When an O atom (bonded to 1 In, 1 Ga and 1 Zn; to 2 In and 1 Ga without the defect; 3.21 Å from the defect) at interstitial H (charge -1; as a hydroxyl; nearest metals Zn at 2.4 Å, Zn at 2.5 Å, Zn at 2.6 Å, In at 3.1 Å and Ga at 3.3 Å) in amorphous InGaZnO4 with a low mass density of 5.24 g cm⁻³ is calculated with r2SCAN (remark: not checked against measurements; a learned potential made the glass; metals trap two of the electrons, and in HSE06 such forms are almost never as stable as charge +1; includes a lasting rearrangement of the glass; without the cell's charged background, about 0.2 eV higher per unit of positive charge; with the core hole its sign may differ), the initial-state O 1s binding-energy shift (relative to its element's mean in the defect-free film) is -0.89 eV and the initial-state O 1s binding-energy shift (relative to the same atom without the defect) is -0.54 eV.